First-principles data

Formula, System, Functional, Remark, Result
conversion of surface-bound CH₃OH to surface-bound CH₂OH and one H adatom on Rh(211) with acac preadsorbed at an areal density of 1.7 nm⁻², "1.78 nm² cell, acac: acetylacetonate", harmonic transition-state theory on RPBE//rev-vdW-DF2, "the barrier may be too high, as the path starts above the reactants' lowest state; any barrier to entering the layer is left out", "log₁₀ of the reaction probability per gas-surface collision at 300 °C, without blocking by the layer -6.2"
the reaction Si2Cl6* → SiCl2SiCl3* + Cl* on Ni-terminated δ-Ni2Si(100) (axes b < a < c) precovered with 1.9 CH2CHCH2 per nm², 1.05 nm² cell, harmonic transition-state theory on RPBE//rev-vdW-DF2, "any barrier to entering the layer is left out; the saddle is mainly another motion than the bond's breaking; may be too fast, as any rise to the separated fragments isn't counted", "log₁₀ of the reaction probability per gas-surface collision at 300 °C, without blocking by the layer -17.9"
reaction HF* → F* + H* on Si-terminated tetragonal WSi₂(112) precovered with 16.9 F per nm², in-plane cell area 1.24 nm², harmonic transition-state theory on rev-vdW-DF2, this method missed its lab check on clean surfaces' barriers; the layer has a lower arrangement that the search missed; the surface itself rearranges; may include a further rebuilding of the surface, "log₁₀ of the reaction probability per gas-surface collision at 300 °C, without blocking by the layer -8.0"
reaction Ni(iPr-dad)2* → Ni(iPr-dad)* + iPr-dad* on Ni/Si-terminated NiSi(111) precovered with 3.9 I per nm², "1.54 nm² cell, iPr-dad: 1,4-diisopropyl-1,4-diazabutadiene", harmonic transition-state theory on optB88-vdW//rev-vdW-DF2, "the same calculation in rev-vdW-DF2 missed its lab check on clean surfaces' barriers; a lower path may have been missed; any barrier to entering the layer is left out; may be too fast, as any rise to the separated fragments isn't counted", "log₁₀ of the reaction probability per gas-surface collision at 300 °C, without blocking by the layer -1.0"
reaction Ir(C2H4)2(acac)* → Ir(C2H4)2* + acac* on Ir(111) precovered with 6.2 CH3 per nm², "1.61 nm² cell, acac: acetylacetonate", harmonic transition-state theory on RPBE//rev-vdW-DF2, "may be too fast, as any rise to the separated fragments isn't counted", "log₁₀ of the reaction probability per gas-surface collision at 300 °C, without blocking by the layer -52.4"
the reaction Si3H8* → SiH3SiHSiH3* + H* on Si-terminated tetragonal MoSi2(112) precovered with 5.6 I per nm², 1.24 nm² cell, harmonic transition-state theory on r2SCAN+rVV10//rev-vdW-DF2, "the same calculation in rev-vdW-DF2 missed its lab check on clean surfaces' barriers; the barrier may be far too high, as the path may not begin at the reactant's lowest pose; the surface itself rearranges; the layer rearranges into a higher form than its reference, and a lower one may exist; the search may have missed a lower arrangement of the layer", "log₁₀ of the reaction probability per gas-surface collision at 300 °C, without blocking by the layer -12.0"
reaction Cu(hfac)(cod)* → Cu(CF3C(O)CC(CF3)O)(cod)* + H* on Al-terminated θ-CuAl2(001) precovered with 1.6 CH3CH(CH2)CH3 per nm², "1.83 nm² cell, cod: 1,5-cyclooctadiene, hfac: hexafluoroacetylacetonate", harmonic transition-state theory on optB88-vdW//rev-vdW-DF2, "the same calculation in rev-vdW-DF2 missed its lab check on clean surfaces' barriers; the layer has a lower arrangement that the search missed; the layer rearranges into a lower form than its reference; may be too fast, as any rise to the separated fragments isn't counted", "log₁₀ of the reaction probability per gas-surface collision at 300 °C, without blocking by the layer 0.0"
reaction Mo(CH2CHCH2)Cp(CO)2* → Mo(CH2CHCH2)(CO)2* + (Cp)* on Mo(110) precovered with 1.1 (Cp) per nm², in-plane cell area 1.75 nm², harmonic transition-state theory on r2SCAN+rVV10//rev-vdW-DF2, "the same calculation in rev-vdW-DF2 missed its lab check on clean surfaces' barriers; the saddle has no imaginary mode on a rigid slab; a lower path may have been missed; DFT didn't follow the whole path; may be too fast, as any rise to the separated fragments isn't counted", "log₁₀ of the reaction probability per gas-surface collision at 300 °C, without blocking by the layer 0.0"
reaction Ru(C6H6)(tmm)* → Ru(cyclo[CCHCHCHCHCH])(tmm)* + H* on Ru(0001) precovered with 3.1 tmm per nm², "1.59 nm² cell, tmm: trimethylenemethane", harmonic transition-state theory on RPBE//rev-vdW-DF2, "the barrier may be too high, as the path starts above the reactants' lowest state; may be too fast, as any rise to the separated fragments isn't counted", "log₁₀ of the reaction probability per gas-surface collision at 300 °C, without blocking by the layer -38.0"
reaction Sc(acac)3* → Sc(CH3C(O)CHC(CH2)O)(acac)2* + H* on Al/Sc-terminated Al3Sc(111) precovered with 15.3 Al per nm², "2.03 nm² cell, acac: acetylacetonate", harmonic transition-state theory on rev-vdW-DF2, "this method missed its lab check on clean surfaces' barriers; the surface itself rearranges; the layer rearranges into a higher form than its reference, and a lower one may exist; may be too fast, as any rise to the separated fragments isn't counted", common logarithm of the reaction probability per molecule striking the surface from the gas at 300 °C 0.0
reaction SiH3N(CH3)2* → N(CH3)2* + SiH3* on Si-terminated C54-TiSi2(111) precovered with 3.7 N(CH3)2 per nm², in-plane cell area 1.36 nm², harmonic transition-state theory on r2SCAN+rVV10//rev-vdW-DF2, "the same calculation in rev-vdW-DF2 missed its lab check on clean surfaces' barriers; the layer rearranges into a higher form than its reference, and a lower one may exist; the barrier may be far too high, as the top wasn't joined to the reactant; no saddle, as the path falls straight to the products; may be too fast, as any rise to the separated fragments isn't counted", "log₁₀ of the reaction probability per gas-surface collision at 300 °C, without blocking by the layer -13.1"
reaction Ni(dmap)2* → Ni(CH3N(CH3)CH2C(CH3)O)(dmap)* + H* on Al/Ni-terminated NiAl(110) precovered with 2.4 CH3 per nm², "1.64 nm² cell, dmap: 1-dimethylamino-2-propoxide", harmonic transition-state theory on r2SCAN+rVV10//rev-vdW-DF2, "the same calculation in rev-vdW-DF2 missed its lab check on clean surfaces' barriers; any barrier to entering the layer is left out; may be too fast, as any rise to the separated fragments isn't counted", "log₁₀ of the reaction probability per gas-surface collision at 300 °C, without blocking by the layer 0.0"